Simulation summary

At the r2SCAN level, VSiO$_{2}$ (No. 166) shows a density of states within about 0.2 eV of the Fermi energy of 0.615 states/eV per atom and a ⟨v$_{F}$⟩ of 3.881 10⁵ m/s.